DFT results

At the DD-PBE0 on r²SCAN+rVV10 geometries level, an anatase cell of 16 TiO2 units with 1 B and 1 Ta occupying Ti positions (minimum-energy configuration among those examined, symmetry P1, at zero applied stress) (remark: not checked against measurements) shows a calculated band gap of 3.67 eV.
At the HSE06 on r²SCAN+rVV10 geometries level, polar orthorhombic (Pca21) HfO2 with Ce on 12.5% of the cation sites ((111) thin film, in-plane biaxial strain -2%, one Hf28Ce4O64 quasirandom supercell, homogeneous ferroelectric switching with the path passing through the tetragonal polymorph) (remark: the tetragonal structure is distorted) shows a calculated band gap (at the transition state) of 4.04 eV.
According to HSE06 on r²SCAN+rVV10 geometries, wurtzite-type ZnO with sodium substituted on 16.7% and indium on 16.7% of the cation sites (σ = 0, single SQS configuration, Zn32Na8In8O48) (remark: this method missed its lab check) has a calculated band gap (counting any defect levels) of 1.50 eV.
At the HSE06 on r²SCAN+rVV10 geometries level, layered hexagonal (held flat) ZnO with Zr on 2.08% of the cation sites and compensating vacancies on 2.08% of the cation sites (stress-free, one quasi-random Zn46ZrO48 cell) (remark: this method missed its lab check) shows a calculated band gap (counting any defect levels) of 2.72 eV.
At the HSE06 on r²SCAN+rVV10 geometries level, rock-salt-structured CaO with Ca-site Sr substitution (8 in 16 f.u.) (single stress-free SQS cell, P1) (remark: not checked against measurements) shows a calculated band gap of 4.97 eV.
At the HSE06 on r²SCAN+rVV10 geometries level, polar orthorhombic (Pca21) Hf0.5Zr0.5O2 with Zn on 3.12% of the cation sites and compensating vacancies on 1.56% of the O sites (in-plane lattice fixed to the polar phase's (111) plane at -2% biaxial strain, most stable orientation of this phase, one Zr16Hf15ZnO63 special quasirandom structure) (remark: not checked against measurements) shows a calculated band gap (counting any defect levels) of 5.17 eV.
According to HSE06 on r²SCAN+rVV10 geometries, a bilayer of WSiGeN4 (N-Si-N-W-N-Ge-N from the bottom) on WSiGeN4 (N-Ge-N-W-N-Si-N from the bottom) in AbBcBbA BcCaCcB stacking (stacking written from the bottom layer up, anion sites capitalized) (remark: not checked against measurements) has a calculated band gap of 2.06 eV.
At the HSE06 on r²SCAN+rVV10 geometries level, perovskite GdScO3 ((110) film at -2% biaxial strain, space group Pnma) (remark: not checked against measurements; 4f levels left out) shows a calculated band gap of 6.21 eV.
At the r²SCAN level, non-polar orthorhombic (Pbcn) ZrO2 with S on 3.12% of the anion sites (variable-cell relaxation to zero stress, Zr32O62S2 supercell) (remark: not checked against measurements) shows a calculated band gap (counting any defect levels) of 3.99 eV.
According to HSE06 on r²SCAN+rVV10 geometries, the nonpolar Pbcn phase of Hf0.5Zr0.5O2 with 3.12% cation-site La and 1.56% anion-site F substitution (σ = 0, single SQS configuration, Zr16Hf15LaO63F) (remark: not checked against measurements) has a calculated band gap (counting any defect levels) of 6.17 eV.
According to HSE06 on r²SCAN+rVV10 geometries, vacancy-containing Hf0.5Zr0.5O2, antipolar o-phase (Pbca), 3.12% of O lattice sites unoccupied without compensation (in-plane lattice fixed to the polar phase's (111) plane at +2% biaxial strain, most stable orientation of this phase, one Hf16Zr16O62 special quasirandom structure) (remark: not checked against measurements) has a calculated band gap (counting any defect levels) of 2.37 eV.
At the HSE06 on r²SCAN+rVV10 geometries level, polar orthorhombic (Pca21) HfO2 with Y on 12.5% of the cation sites and compensating vacancies on 3.12% of the O sites ((001) growth plane, -2% biaxial strain, disorder represented by a single quasi-random Hf28Y4O62 supercell) (remark: not checked against measurements) shows a calculated band gap (counting any defect levels) of 5.52 eV.